Crystal; System; Method; Remark; Result
clean TiN(100) surface; "reaction Ru(cymene)(chd) → Ru(chd)* + cymene* (Ru(cymene)(chd) = (1,3-cyclohexadiene)(p-cymene)ruthenium) at a full inhibitor layer of acetylacetone (enol) (bound by Hacac → C5H7O2* + ½ H2; 3.4 per nm²), 1.78 nm² cell"; optB88-vdW//r2SCAN+rVV10; "not checked against measurements; a structure isn't fully relaxed; a surface atom is drawn up, over an unknown barrier; the top may be a constrained point on the way into the layer"; "apparent activation energy relative to the separated reactants 6.55 eV; shift of the transition-state energy by the inhibitor, inhibited less uninhibited surface, each at its best site 6.92 eV"
bare W(110) surface; "reaction Si(OH)(OtBu)3 → Si(OtBu)3* + OH* (Si(OH)(OtBu)3 = tris(tert-butoxy)(hydroxy)silane) at a full inhibitor layer of (dimethylamino)trimethylsilane (bound by SiMe3(NMe2) → SiC5H14N* + ½ H2; 2.0 per nm²), 1.48 nm² cell"; r2SCAN+rVV10; "not checked against measurements; an unconfirmed saddle; its electronic state is in doubt"; "apparent activation energy relative to the separated reactants 2.48 eV; activation barrier from the adsorbed state 3.33 eV; shift of the transition-state energy by the inhibitor, inhibited less uninhibited surface, each at its best site 4.44 eV"
bare Ru(0001); "reaction C8H20NSi* + H2O → SiMe2(nBu)(NMe2) + OH* at a full inhibitor layer of butyl(dimethylamino)dimethylsilane (bound by SiMe2(nBu)(NMe2) → SiC8H20N* + ½ H2; 1.9 per nm²), 1.57 nm² cell, gas at 10 Pa"; transition-state theory on optB88-vdW//r2SCAN+rVV10; r2SCAN+rVV10 missed its lab check on layers' densities and losses; "Arrhenius Ea of the reaction from the adsorbed state at 250 °C 0.74 eV; log10(k/s⁻¹) from the adsorbed state at 250 °C 5.7; log10(k_−1/s⁻¹) for the reverse step at 250 °C 5.1; Arrhenius activation energy of the gaseous product's desorption step, 250 °C 1.18 eV; log10(k_des/s⁻¹) of the gaseous product at 250 °C 7.9; log10 of the reaction probability at 250 °C -7.8"
amorphous Si3N4 with 4.3 NH2 and 4.3 NH per nm²; "reaction [C8H18O3P]* + Mo(CO)6 → [C8H18O3P]Mo(CO)5* + CO at a full inhibitor layer of octylphosphonic acid (bound by OctPO3H2 + NH2* → PC8H18O3* + NH3; 4.3 per nm²), 1.16 nm² cell, gas at 10 Pa"; transition-state theory on optB88-vdW//r2SCAN+rVV10; "not checked against measurements; from a constrained structure, not a true saddle; its edge-sharing tetrahedra may be unusually reactive; one patch of a glass that a learned potential made; the slab has a lower form; with estimated vibrations"; "Arrhenius Ea of the reaction from the adsorbed state at 250 °C 4.55 eV; log10(k/s⁻¹) from the adsorbed state at 250 °C -31.6; log10 of the reaction probability at 250 °C -43.0"